Simulation summary

| Crystal | Space group | System | Method | D(E) averaged from about 0.2 eV below to about 0.2 eV above EF [states/eV per atom] |
|---|---|---|---|---|
| CuIn | P4/mmm, no. 123 | relaxed from Cmmm | WC | 0.364 |